Au on a lattice site paired with an interstitial C atom (Au_Si–C_i) in Si (charge 0, spin 3/2, about Cs symmetry, nucleus: Au with 5 Si at 2.48 to 2.64 Å, part of the defect, 3.57 Å from the atom with the most spin) was studied in PBEsol on HSE06 geometries (remark: transition-metal guests' couplings missed their lab check; a state with opposed spins is lower; the ground state is unsure; not a gapped ground state in this method; the orbital term is left out, and may be large), where its isotropic ¹⁹⁷Au hyperfine coupling a equals -1.82 MHz and its axial ¹⁹⁷Au hyperfine coupling b (A∥ = a + 2b) equals -4.52 MHz.